Simulation summary

1. wolframite-type magnesium tungsten oxide (P2/c), Si at the W position (Si_W), sublattice concentration 1/4: mBEEF total magnetization of the cell 2 Bohr magnetons, maximum local spin moment 0.645 Bohr magnetons